DFT results

With r2SCAN meta-GGA, we obtain for CMoSi2TaY2 (space group Cm) a density ρ of 6.845 g/cc, a nearest-neighbor distance averaged over all atoms of 2.321 angstrom, a lattice parameter a of 11.23 angstrom, a b-axis lattice constant of 3.848 angstrom, a c lattice constant of 7.190 angstrom and an angle β between the conventional lattice vectors a and c of 125.2 °.
Calculations on Rh2CoNiAl4 (space group P4/mmm) with DFT (PBEsol) yield a V/N of 12.3 Å3/atom.
With r2SCAN meta-GGA, we obtain for C2PbSeZr4 (space group P-6m2) (fixed Zr4SnC2Se cell) an elastic constant C33 of 272.4 GPa, an elastic constant C44 of 99.90 GPa, a Poisson's ratio νH in the Hill approximation of 0.239, an isotropic aggregate VP of 5.821 km s⁻¹, a polycrystalline shear wave velocity of 3.409 km s⁻¹ and an elastic Debye temperature θD of 434.8 K.
With DD-r2SCANH+SOC, we obtain for Br2COS (space group P2_1/c) (fixed CCl2OS cell) a computed Eg of 4.23 eV.
Calculations on Fe6CoPt2Ni (space group P4mm) (at 7.5 GPa) with r2SCAN meta-GGA yield a V/N of 12.1 Å3/atom.
With HSE06 hybrid DFT, we obtain for AsAuO6Sr2 (space group C2/m) (biaxially strained by +0.75% in the (010) plane) a lattice parameter a of 10.73 angstrom, a b-axis lattice constant of 5.242 angstrom, a c lattice constant of 5.091 angstrom, a density ρ of 6.787 g/cc, a nearest-neighbor distance averaged over all atoms of 1.987 angstrom and a shortest As–X distance (X in the first shell) of 1.774 angstrom.
Calculations on InLiNbRh (space group F-43m) with MACE-MPA-0 (machine-learned potential) yield a Voigt–Reuss–Hill shear modulus of 75.51 GPa, a Hill-averaged Young's modulus of 194.6 GPa, an elastic constant C11 of 225.7 GPa, an elastic constant C12 of 117.6 GPa, an elastic constant C44 of 94.46 GPa and a Poisson's ratio νH in the Hill approximation of 0.289.
With DFT (PBEsol), we obtain for O6RuSr2Ti (space group Fm-3m) a lowest ω_opt(Γ) (< 0 if imaginary) of -74.43 cm^-1.
With DFT (PBEsol), we obtain for AlYCu2 (space group Fm-3m) (on the lattice of AlYAg2) a nearest-neighbor distance averaged over all atoms of 2.917 angstrom and a mean Cu-site bond distance (CN = 8) of 2.917 angstrom.
With HSE06 hybrid DFT, we obtain for Bi2GeO5 (space group Cmc2_1) ([010] axis strained uniaxially by -3.6%) a computed minimum direct band gap of 4.017 eV. Experiment gives Bi2GeO5 (orthorhombic, Cmc21) an optical gap of 3.35 eV (powder, nanostructure, from absorption edge near 370 nm, nanosheet microflowers, UV-vis diffuse reflectance).
Calculations on Au8Mg3 (space group C2/m) with r2SCAN meta-GGA yield an average DOS within approximately ±0.4 eV of the Fermi level of 0.256 states/eV per atom, a Voigt–Reuss–Hill shear modulus of 34.04 GPa, a Hill-averaged Young's modulus of 93.53 GPa, a Poisson's ratio νH in the Hill approximation of 0.374, an isotropic aggregate VP of 3.425 km s⁻¹ and a polycrystalline shear wave velocity of 1.538 km s⁻¹.
Calculations on HfNbTaTiC4 (space group P-1) (-1.6% biaxial strain in the (100) plane) with r2SCAN meta-GGA yield a d_max from Hf to its first coordination shell of 2.264 angstrom and a strain component in the direction normal to (100) of 0.905 %.
With HSE06 hybrid DFT, we obtain for As2CaMn2 (space group P4/nmm) (remark: not the ground state; doubtful) an average DOS within approximately ±0.2 eV of the Fermi level of 0.147 states/eV per atom.
With HSEsol, we obtain for Fe6Ge4Si2Ti (space group P6/mmm) ([1-100] axis strained uniaxially by +3%) a computed Eg of 0.00 eV.
With DFT (PBEsol), we obtain for Al3BCo6Y2 (space group P-6m2) a V/N of 13.4 Å3/atom.
With r2SCAN meta-GGA, we obtain for Br4CuIn (space group I-4) an elastic constant C33 of 19.89 GPa, an elastic constant C44 of 10.27 GPa, a Poisson's ratio νH in the Hill approximation of 0.243, an isotropic aggregate VP of 2.048 km s⁻¹, a polycrystalline shear wave velocity of 1.194 km s⁻¹ and an elastic Debye temperature θD of 124.6 K.
With PET-OMAD-S+D3(BJ) (machine-learned potential), we obtain for C40H60N2O6 (space group P-1) (at 2 GPa) (remark: without LO-TO splitting) a highest Γ-point phonon frequency of 3148 cm^-1.
Calculations on CoAg6Al (space group P4/mmm) with PET-OMat-S (machine-learned potential) yield an incompressibility of 98 GPa.
With MACE-MPA-0 (machine-learned potential), we obtain for Fe5Pd2Rh (space group I4/mmm) an incompressibility of 169 GPa.
Calculations on half-Heusler ErPtSb with DFT (PBEsol) yield a net magnetization of 0.92 μ_B/atom.
With HSE06 hybrid DFT, we obtain for BaGe2Se4Sr (space group P2/m) (fixed BaSrSn2Se4 cell) a computed minimum direct band gap of 1.991 eV.
Calculations on GePbC (space group I41md) with HSE06 hybrid DFT yield a computed Eg of 0.00 eV.
Calculations on Se8Ta2VW (space group P3m1) (fixed Ta2WVS8 cell) with r2SCAN+rVV10 yield a maximum atom-resolved spin moment of 1.042 Bohr magnetons.
Calculations on As2LaMg2 (space group P-3m1) (biaxially strained by +1.5% in the (0001) plane) with r2SCAN meta-GGA yield a strain component in the direction normal to (0001) of -1.169 %.